Simulation summary

Calculations on an oxygen interstitial (O(i)) in tantalum mononitride in P-6m2, No. 187 (lowest-energy site, O coordinated by 3 Ta and 6 N, relative to gas-phase O2) with r2SCAN (remark: not checked against measurements) yield a heat of solution without zero-point correction of 0.11 eV and a ZPE-corrected solution energy of 0.20 eV.